{"compound": "Co2CrSi", "space_group": "Fm-3m", "method": "BLYP", "density of states within about 0.2 eV of the Fermi level [states/eV per atom]": 0.547, "mean Fermi velocity [10⁵ m/s]": 2.012, "spin polarisation near the Fermi level [%]": 99.35, "largest spin moment on one atom [μB]": 2.021}
{"compound": "rhombohedral AlAs2B", "space_group": "R3m", "method": "PBE0@PBE", "calculated band gap [eV]": 1.72}
{"compound": "tetragonal CSi5", "space_group": "I-4m2", "method": "DFT (r2SCAN)", "lattice constant a [Å]": 3.580, "lattice constant c [Å]": 15.43, "density [g/cm³]": 2.559, "mean distance to the nearest neighbour [Å]": 2.168, "shortest distance between two atoms other than H [Å]": 2.050}
{"compound": "bronze-phase titania", "system": "(100) facet, 5.9 Å slab", "method": "DFT (PBE)", "mean distance to the nearest neighbour [Å]": 1.851, "distance between the film's outermost nuclei [Å]": 4.100, "shortest distance between two atoms [Å]": 1.801}
{"compound": "hexagonal LaMgTl", "space_group": "P-62m", "method": "PET-OMat-S (machine-learned potential)", "formation energy [eV/atom]": -0.38}
{"compound": "Cs2K2Ag2SbBi", "space_group": "Pm", "method": "DFT-LDA", "remark": "doubtful: it includes the strain energy of another functional's geometry", "formation energy [eV/atom]": -0.32}
{"compound": "hexagonal STeW", "space_group": "P6_3mc", "method": "PBE+D3(BJ)", "volume [Å³/atom]": 20.4}
{"compound": "WN", "space_group": "P63mc", "system": "(10-10) surface, 7.5 Å film", "method": "DFT (PBEsol)", "mean distance to the nearest neighbour [Å]": 1.972, "distance between the film's outermost nuclei [Å]": 5.926, "shortest distance between two atoms [Å]": 1.918}
{"compound": "tetragonal CsF2K", "space_group": "P4/mmm", "system": "(110) facet, 8.6 Å slab", "method": "DFT (r2SCAN)", "mean distance to the nearest neighbour [Å]": 2.738, "distance between the film's outermost nuclei [Å]": 6.103, "shortest distance between two atoms [Å]": 2.581}
{"compound": "orthorhombic Fe2Mn", "space_group": "Fmmm", "system": "(001) facet, 12.1 Å slab", "method": "DFT (PBE)", "work function [eV]": 4.82}
{"compound": "trigonal MoSeTe", "space_group": "P-3m1", "system": "two-dimensional structure, 3L", "method": "PBE+D3(BJ)", "mean distance to the nearest neighbour [Å]": 2.597, "height between the outermost atoms [Å]": 16.75, "mean spacing of the layers [Å]": 6.628}
{"compound": "tetragonal C2CsP2RbTi4", "space_group": "I4mm", "method": "PET-OMat-S (machine-learned potential)", "formation energy [eV/atom]": -0.43}